Calculated properties

- Mg4Rh2SnSi [P-6m2]: r²SCAN electronic density of states N(EF) with SO coupling 0.25 per eV per atom
- Cr2TlCl6 [P21/m]: r²SCAN+U+rVV10 electronic density of states N(EF) with SO coupling 0.29 per eV per atom